Calculated properties

amorphous InGaZnO4, O atom (bonded to 3 Zn; to 1 In and 3 Zn without the defect; 3.65 Å from the defect) at an O vacancy (charge 0; the missing O was bonded to 1 In, 1 Ga and 2 Zn; nearest metals Ga at 1.8 Å, In at 2.3 Å, Zn at 2.5 Å, Zn at 2.5 Å and Zn at 3.2 Å) by LAK on r2SCAN geometries (remark: such values missed their lab check; a learned potential made the glass) -> ¹⁷O C_Q 3.84 MHz